Simulation summary

1. amorphous Al2O3 with 7.2 OH per nm², F atom (bonded to Ta; one of 4 alike) of intact adsorbed TaF5, coverage 0.90 per nm²: r²SCAN ΔSCF on r²SCAN+rVV10 geometries (remark: not checked against measurements; one small patch, and a learned potential made the glass; the surface is metastable, as it has a lower form; a bond of the surface opens) ΔBE(F 1s) vs. F bonded to Ta at 1.88 Å in TaF5(g) -3.03 eV, initial-state part of the F 1s shift (relative to F bonded to Ta in gaseous TaF5, 1.88 Å from its heavy neighbour) -1.98 eV, final-state (screening) part of the F 1s shift (relative to F bonded to Ta in gaseous TaF5, 1.88 Å from its heavy neighbour) -1.05 eV